CsRbPtI6 (F-43m), -0.8% biaxial strain in the (111) plane by r²SCAN → effective mass of electrons 0.37 m₀
cubic Cs2LiSbI6 (Fm-3m), biaxially strained by +1.5% in the (001) plane, cell otherwise fixed by r²SCAN → effective mass of electrons 0.37 m₀
hexagonal BiBr3 (bismuth bromide) (P6322), -1.5% isotropic strain within the (0001) plane by r2SCAN+D3(BJ) (remark: doubtful: the result may have an error that comes from the set-up or the analysis) → effective mass of electrons 0.40 m₀
SbBN2 (P-3m1) by rev-vdW-DF2 (remark: doubtful) → effective mass of electrons 1.14 m₀